half-Heusler CuMgSb (110), 6.5 Å film by DFT-PBEsol -> calculated band gap 0.00 eV
MnHfAs2 in P-3m1, Sb substituting for As (next to 3 Hf and 3 Mn), 1 in 16 by DFT (r2SCAN) -> substitution energy 0.98 eV
Al$_{4}$Co$_{3}$ (11$\bar{2}$0) in R3m, #160, 4.1 Å film by WC -> magnetic moment per atom 0.56 μB per atom
MoGe$_{2}$O$_{6}$ (001) in C2/c, #15, 5.3 Å film by DFT (r2SCAN) -> ionization energy 6.73 eV
NiY$_{2}$BaO$_{5}$ (100) in Immm, #71, 7.5 Å film by hybrid DFT (HSE06) (remark: not the ground state; doubtful: two programs disagree under PBEsol) -> magnetic moment per atom 0.22 μB per atom
Ga$_{5}$NiPdSr (010) in Imm2, #44, 10.7 Å film by BEEF-vdW -> WF 4.06 eV
Zr$_{3}$MgN in Pmmm, #47, arsenic-for-nitrogen substitution, 1 in 6 by MS0 -> average DOS within approximately ±0.4 eV of the Fermi level 0.667 states/eV per atom
Al4NP2As in Cm by hybrid DFT (HSE06) -> calculated widest DOS gap near the Fermi level E$_{F}$ 0.952 eV, calculated energy gap between occupied and unoccupied states 0.952 eV
AcZn2PN4 in I-42m, neutral Ac vacancy, 32-atom cell by N12 -> calculated widest DOS gap near the Fermi level E$_{F}$ 1.819 eV, calculated energy gap between occupied and unoccupied states 0.000 eV
Mn2GeI6 in P-31m by r2SCAN+rVV10 (remark: not the ground state) -> magnetic moment per atom 1.11 μB per atom
Pb5HgTe6 in C2/m, (010) surface, 13.5 Å film by hybrid DFT (HSE06) -> calculated E$_{g}$ (direct) 1.413 eV
ordered PdSe$_{0.5}$S$_{1.5}$ in Pc, #7, free-standing 2D crystal, 1 layer by DFT (LDA) -> ionization energy 5.44 eV
CoTa$_{2}$ in I4/mcm, #140, iridium-for-cobalt substitution, 1 in 8 by hybrid DFT (HSE06) -> substitution energy -1.48 eV
Cu$_{2}$Na$_{3}$SbO$_{6}$ in C2/m, #12, bismuth-for-copper substitution, 1 in 6 by HSE12s (remark: not the ground state) -> calculated energy gap between occupied and unoccupied states 0.000 eV, M$_{tot}$ per cell 4 Bohr magnetons, highest spin magnetic moment among all atomic sites 0.812 Bohr magnetons
Al$_{2}$Ag$_{2}$Co (11$\bar{2}$0) in R3m, #160, 5.6 Å film by DFT (r2SCAN) -> surface energy σ 1.10 J m-2
HfMnF$_{6}$ (10$\bar{1}$0) in R$\bar{3}$, #148, 8.3 Å film by DFT-PBEsol -> highest spin magnetic moment among all atomic sites 4.346 Bohr magnetons